Simulation summary

1. monoclinic ordered TiSi0.625Ge0.375 (space group P2/m, #10), neutral Ge vacancy defect (Vac_Ge) (site 1 of 2), 32-atom cell: PBEsol density of states within about 0.4 eV of the Fermi level 0.646 states/eV per atom
2. trigonal NbWCN (space group P3m1, #156), (11-20) facet, 4.4 Å film: r2SCAN mean distance to the nearest neighbour 2.076 Å, distance between the film's outermost nuclei 2.858 Å, shortest distance between two atoms 2.016 Å